Simulation summary

[r²SCAN on r²SCAN+rVV10 geometries] vacuum-separated HfO2 (100) slab containing 8 cation planes and constructed from the tetragonal structure (space group P42/nmc), indices for (a, b, c) = (3.6, 3.6, 5.2) Å, substitutional NH on O sites, 1 per 37 Å² on each side (remark: not checked against measurements; it may have no barrier to the lower form; rough, as the bare film leaves this phase; only metastable): energy change from the bare film (per O replaced by NH, taking up NH3 and giving off H2O, negative if favorable) = 1.774 eV
[r²SCAN on r²SCAN+rVV10 geometries] vacuum-separated ZrO2 (110) slab containing 8 cation planes and constructed from the tetragonal structure (space group P42/nmc), indexing cell 3.6 Å × 3.6 Å × 5.2 Å, H2O uptake of 2 per 26 Å² per side (remark: the same calculation in r2SCAN+rVV10 missed its lab check; the bare film is only metastable): energy change from the bare film (per H2O taken up, negative if favorable) = -1.677 eV